{"formula": "tetragonal CuKH2", "sg": "I-42d", "xc": "derived from a search for surface states (r²SCAN)", "fraction of the bulk semilocal band gap retained at the surface [%]": 80}
{"formula": "monoclinic K3BS3", "sg": "P2_1/c", "xc": "derived from a search for surface states (r²SCAN+rVV10)", "fraction of the bulk semilocal band gap retained at the surface [%]": 98}
{"formula": "orthorhombic SnRbTeCl", "sg": "Pmn2_1", "xc": "derived from a search for surface states (r²SCAN)", "fraction of the bulk semilocal band gap retained at the surface [%]": 88}
{"formula": "trigonal Bi5Mg6Ba3Sb", "sg": "P3m1", "xc": "derived from a search for surface states (r²SCAN)", "fraction of the bulk semilocal band gap retained at the surface [%]": 100}
{"formula": "rhombohedral Tl3AsS3", "sg": "R3m", "xc": "derived from a search for surface states (r²SCAN+rVV10)", "fraction of the bulk semilocal band gap retained at the surface [%]": 100}
{"formula": "trigonal Bi3Mg4Ba2Sb", "sg": "P3m1", "xc": "derived from a search for surface states (r²SCAN)", "fraction of the bulk semilocal band gap retained at the surface [%]": 100}